DFT results

| Crystal | Symmetry | Case | Theory | Remark | Result |
|---|---|---|---|---|---|
| tetragonal La1 O1 Sb1 Zn1 | P4/nmm | F_O | r2SCAN with HSE06 band edges | further charges may be stable | (+1/0) thermodynamic transition level above the valence band edge 0.58 eV; donor ionization energy (+1/0) 0.00 eV |
| zircon-type ErPO4 | - | H_i | hybrid DFT (HSE06) | further charges may be stable; 4f levels left out | (+1/-1) thermodynamic transition level above the valence band edge 4.99 eV; (+1/-1) thermodynamic transition level below the conduction band edge 3.10 eV |